DFT results

B3LYP-D4/C-PCM gives the Sn(OH)3-OSn(OH)3 cluster model of SnO2 in the second intermediate state of tin–oxygen bond scission by HF2⁻ in water (no further explicit waters, etchant at 1 mol/L, a path on which the metal first binds the new group; at this point: with the bond whole and a new group other than water on the metal) a Sn(central)–O(leaving) bond length of 1.976 angstrom.